First-principles data

H-terminated Si0.5Ge0.5(100)-(2×1) with one H per dimer atom, etch step (*Ge)2(*GeH)SiH + HCl(g) → (*Ge)(*GeH)SiHCl + *GeH (HCl breaking the Si-Ge back bond), at the Si atom initially bonded to one H (1.49 Å) and three Ge (2.38, 2.39, 2.45 Å), 2.38 Å bond cleaved, 1.22 nm² surface cell | HSE06-D3(BJ)//r2SCAN+rVV10 (remark: its k-points omit Γ, so the gap may be too wide; one random arrangement of the alloy) | computed electronic band gap of the thin slab prior to the step, with surface states included 2.07 eV | E_HOMO − E_vac of the slab before reaction -5.27 eV | LUMO level of the slab before the etch step (E_vac = 0) -3.20 eV | computed thin-slab bandgap (transition state, surface states included) 2.07 eV | computed HOMO–LUMO gap of the thin slab with the reaction products adsorbed, including surface states 2.16 eV
freestanding (001)-oriented film of θ-phase Al2O3 (C2/m, 6 cation layers thick), 2×1, 1 × (3 O → 2 N) exchanges per face per 34 Å² cell, cell for indices 11.8 × 2.9 × 5.6 Å | one-shot HSE06 on r2SCAN+rVV10 orbitals and geometries (remark: not checked against measurements) | reaction energy per 3 O replaced by 2 N in the bare film, consuming NH3 and releasing H2O (negative if favorable) 5.105 eV | ionisation potential shift relative to the clean slab (measured from the bulk valence band maximum, averaged over the two faces) -2.28 eV
rutile TiO2 with 2 Ti replaced by Ga and 1 oxygen vacancy in a supercell of 8 formula units, most energetically favorable configuration examined, (101) film epitaxially constrained to the MoO2 lattice, symmetry P1, ideal rutile parent-cell axes | LDA (remark: not checked against measurements; for one orientation of the dopants; the film keeps a shear from its dopants' order) | a-axis lattice constant 4.575 angstrom | unit-cell dimension b 4.815 angstrom | lattice parameter c 2.911 angstrom
amorphous indium-zinc oxide (1:3 In:Zn), In atom (with a share of the trapped electrons; neighbours O at 2.09, 2.14, 2.15 and 2.23 Å; nearest metal Zn at 2.81 Å; 1.99 Å from the defect) at an O vacancy with one H 2.1 Å away (charge -1; as H on metal; the missing O was bonded to 2 In and 2 Zn; the metals nearest to the vacant site are Zn at 1.7 Å, In at 2.0 Å, Zn at 2.3 Å, In at 2.6 Å and Zn at 2.6 Å) | LAK ΔSCF on r2SCAN geometries (remark: not checked against measurements; a learned potential made the glass; it may ionize in a larger cell; metals trap two of the electrons, and in HSE06 such forms are almost never as stable as charge +1; without the cell's charged background, about 0.2 eV higher per unit of positive charge) | In 3d chemical shift in binding energy, referenced to the average of all In sites in the defect-free film -0.49 eV
baddeleyite-type HfO2, complex of Hf-site Ti and Hf-site Mg, M_tot = 1 μ_B at q = -1, M_tot = 0 μ_B at q = -2 | HISS (remark: one charge is never the lowest (negative U); such values missed their lab check) | reorganization energy in charge state -1, from the optimized geometry of charge state -2 1.47 eV | Huang–Rhys factor on the q = -1 potential energy surface, starting from the q = -2 structure 42 | ħω_eff, charge state q = -1, along the -1/-2 configuration coordinate 30 meV | reorganization energy in charge state -2, from the optimized geometry of charge state -1 1.57 eV | Huang–Rhys factor on the q = -2 potential energy surface, starting from the q = -1 structure 42 | ħω_eff, charge state q = -2, along the -1/-2 configuration coordinate 33 meV
the reaction Ni(iPr-dad)2(g) → Ni(s) + 2 CH3CHCH2(g) + 2 CH3CN(g) + 2 C2H4(g) + 2 HCN(g) + 2 H2(g), iPr-dad: 1,4-diisopropyl-1,4-diazabutadiene | ωB97M(2) with measured sublimation enthalpies (remark: the same calculation in ωB97M-V missed its lab check) | ΔH_r at 298 K 6.03 eV
(101) surface of α-cristobalite SiO2 with a single-silanol density of 4.9 nm⁻², O atom (in C3H9O4Si; bonded to O and Si; accepting an H bond from O) of the adsorbed product of the step O-SiHMe(OEt)* + O3 → O-SiMe(OEt)(OOOH)* (earlier: SiHMe(OEt)2 binds at O-H and loses OEt as EtOH), adsorbate coverage of 0.61 per nm² | HSE06 ΔSCF on r2SCAN+rVV10 geometries (remark: not checked against measurements; the product may have lower forms; less sure, as electrons probably drifted into a level that the hole pulls down) | O 1s core-level shift (CLS) from O bonded to O in the free O3 molecule -2.84 eV
amorphous In-Ga-Zn oxide (In:Ga:Zn = 1:3:6), Zn atom (bonded to 4 O; 3.72 Å from the defect) at an O vacancy (charge 0; the missing O was bonded to 1 Ga and 3 Zn; nearest metals Ga at 1.6 Å, Zn at 1.7 Å, Zn at 1.8 Å, Zn at 2.7 Å and Zn at 3.0 Å) | HSE06 on r2SCAN geometries (remark: such values missed their lab check; a learned potential made the glass; the sign means little, as η is near 1) | ⁶⁷Zn quadrupole coupling constant (C_Q) -19.7 MHz
reaction Si2H6* + Cl* → SiH3SiH2* + HCl* on Si-terminated PtSi(011) (axes b < a < c) precovered with 6.3 Cl per nm², A = 1.58 nm² | optB88-vdW//rev-vdW-DF2 (remark: the same calculation in rev-vdW-DF2 missed its lab check on clean surfaces' barriers; the layer rearranges into a higher form than its reference, and a lower one may exist; the barrier may be too high, as the path starts above the reactants' lowest state; the surface itself rearranges) | activation barrier from reactants adsorbed at infinite separation 1.64 eV
InGaZnO4 in the amorphous phase, O atom (bonded to 3 In and 1 Ga; to 2 In and 1 Ga without the defect; 3.87 Å from the defect) at an O vacancy holding one H (charge -1; as H on metal; the missing O was bonded to 1 In, 1 Ga and 1 Zn; nearest metals Zn at 1.7 Å, In at 1.9 Å, Ga at 2.3 Å, Ga at 2.6 Å and Ga at 3.1 Å) | r²SCAN (remark: such values missed their lab check; a learned potential made the glass; it may ionize in a larger cell; metals trap two of the electrons, and in HSE06 such forms are almost never as stable as charge +1) | C_Q(¹⁷O) 2.11 MHz | η (EFG) 0.18
BN, B recoil, h-BN structure, bonded to 3 N, 192-atom cell, 0 K, r2SCAN+rVV10 lattice parameters, PKA direction [1 -0.49 -0.51 -0.02] in four-index notation, 31° off-bond, 0.1 Å impact parameter on the B atom 2.5 Å ahead, individual trajectory, recoil energy 67.5 eV | r2SCAN molecular dynamics | final number of boron vacancies (V_B) 0.00 | final number of nitrogen vacancies (V_N) 1 | residual misplaced atom count (interstitial, shifted or anti-site) 4 | N_repl (same-species replacements) 1 | final displacement of the primary knock-on atom 1.0 angstrom
pristine molybdenum (110) substrate, C atom (bonded to O and Cr; one of 3 alike) of intact adsorbed Cr(CO)6, adsorbate coverage of 0.89 per nm² | r2SCAN ΔSCF on r2SCAN+rVV10 geometries (remark: not checked against measurements) | C 1s BE shift (adsorbate-free surface WF added, ref. C bound to O and Cr in Cr(CO)6 gas) -2.82 eV | initial-state part of the C 1s shift (relative to C bonded to O and Cr in gaseous Cr(CO)6, after adding the adsorbate-free surface's work function) -0.22 eV | final-state (screening) part of the C 1s shift (relative to C bonded to O and Cr in gaseous Cr(CO)6, after adding the adsorbate-free surface's work function) -2.60 eV
amorphous gallium-zinc oxide (2:1 Ga:Zn), Ga atom (bonded to 5 O; 3.97 Å from the defect) at an O vacancy holding two H (charge 0; as two H on metals; the missing O was bonded to 2 Ga and 1 Zn; nearest metals Ga at 1.7 Å, Ga at 1.9 Å, Zn at 2.0 Å, Zn at 3.0 Å and Ga at 3.1 Å) | r²SCAN (remark: such values missed their lab check; a learned potential made the glass) | ⁷¹Ga quadrupolar coupling constant C_Q 15.1 MHz | η (EFG) 0.37
diffusion of the pair of substitutional Cu and a vacancy on Si sites along the coincidence interface of tetragonal WSi2(110) with Ti-terminated TiN(111), 4:9 coincidence cell, rotation angle 0.2°, TiN strained by 1.2% and 0.4% | RPBE (remark: the same calculation in r2SCAN missed its lab check; an idealized interface) | ΔE_seg (reference: same defect in bulk WSi2, negative = segregation favored) -0.47 eV
gaseous CFI2, name: fluorodiiodomethyl radical | binary-encounter-Bethe (BEB) theory on G0W0 levels//ωB97X-D3(BJ) (remark: not checked against measurements) | electron energy at the ionization cross section maximum 63 eV
Ga vacancy point defect near the junction of GaN(0001) and Al0.25Ga0.75N lattice-coherent with it in the plane, 1.0 Å inside GaN from its Ga-polar (0001) interface with Al0.25Ga0.75N (interface 1), bonded to 4 N | HSE (remark: one site in one model; this method missed its lab check) | Fermi-contact term A_iso for N-14, atom of highest spin density, q = -1 18.8 MHz